DFT results

crystal & system & method & remark & result \\
\hline
substrate-free ultrathin HfO$_{2}$ film (polar orthorhombic Pmn21 parent phase, (110) orientation, 5 cation layers) & indexed on a 3.4 × 5.1 × 3.8 Å cell, at -1.5% biaxial strain, bare & one-shot HSE06 on r2SCAN+rVV10 orbitals and geometries & this method missed its lab check; the k-mesh can miss a band edge & ionisation energy I from bulk E$_{v}$ (mean of top and bottom faces) 8.07 eV \\
a free-standing (011) film of 10 cation layers cut from monoclinic (P21/c) Hf0.5Zr0.5O2 & Hf and Zr in alternate planes, bare & one-shot HSE06 on r2SCAN+rVV10 orbitals and geometries & this method missed its lab check; the k-mesh can miss a band edge & ionisation energy I from bulk E$_{v}$ (mean of top and bottom faces) 7.04 eV \\
a free-standing (001) film of 6 cation layers cut from monoclinic (P21/c) ZrO2 & bare & r2SCAN+rVV10 & the same calculation in HSE06 missed its lab check; the k-mesh can miss a band edge & ionisation energy I from bulk E$_{v}$ (mean of top and bottom faces) 7.62 eV \\
a free-standing (100) film of 6 cation layers cut from anatase (I41/amd) TiO2 & bare & r2SCAN+rVV10 & not checked against measurements; the k-mesh can miss a band edge & two-surface average ionization energy (IE) 7.42 eV; electron affinity averaged over both surfaces 4.74 eV; theoretical energy band gap (counting any surface states) 2.68 eV \\